CdZn3Se4 (space group P3m1, No. 156) (at the lattice parameters of CdZn3S4) was studied in PBE, where its mean NN distance equals 2.388 Å and its average Se-site bond length (4 nearest neighbors) equals 2.415 Å.
Within PBE+D3(BJ), Sn3S2Se4 (space group C2/m, No. 12) (+1% (100) biaxial strain) is found to have a V/N of 24.8 Å³/atom.
Within PBEsol, InGa2AsSb2 (space group Cm, No. 8) (+0.8% [100] uniaxial strain) is found to have a d_max from Sb to its first coordination shell of 2.822 Å and an average lateral strain of -0.181 %.
Within AM05, CoNiGeSi (space group Pmm2, No. 25) (-1.2% (010) biaxial strain) is found to have a N(E) within ~0.2 eV of EF of 0.503 states/eV per atom, an avg. Fermi velocity vF of 3.215 10⁵ m/s, a strain energy of 2.512 meV/atom and an average in-plane normal stress (+ tensile, − compressive) of -3.037 GPa.
nickel rhodite (space group Fd-3m, No. 227) was studied in r²SCAN (remark: not the ground state), where its V/N equals 10.9 Å³/atom.
GeSiN2O (space group Cm, No. 8) was studied in LDA, where its CBM effective mass equals 0.47 m_0.
Within PBEsol, Ru2Ni2CuAl5 (space group P2/m) (+2.4% uniaxial strain along [001], other dimensions held) is found to have a N(E) within ~0.2 eV of EF of 0.354 states/eV per atom and a strain energy of 6.095 meV/atom.
titanium(II) selenide (space group P6_3/mmc, No. 194) (-1.2% (0001) biaxial strain) was studied in rev-vdW-DF2, where its N(E) within ~0.2 eV of EF equals 0.556 states/eV per atom, its strain energy equals 2.896 meV/atom and its average in-plane normal stress (+ tensile, − compressive) equals -2.254 GPa.
Within PBE0@PBE, sodium monogermanide (space group I4_1/acd, No. 142) is found to have a calculated energy band gap of 1.60 eV.
YGaAl2N4 (space group P-42m, No. 111) (under uniaxial strain of +1% in the [001] direction, other dimensions fixed) was studied in PBEsol, where its CBM effective mass equals 0.23 m_0.
PtCo2NiSi4 (space group Pm) was studied in PET-OMat-S (machine-learned potential), where its formation energy from the elements equals -0.54 eV/atom.
Al3Ta2N3O4 (space group I-4m2, No. 119) was studied in MACE-MPA-0 (machine-learned potential), where its lowest optical-branch frequency at the BZ center (negative for an imaginary mode) equals -290.6 cm⁻¹.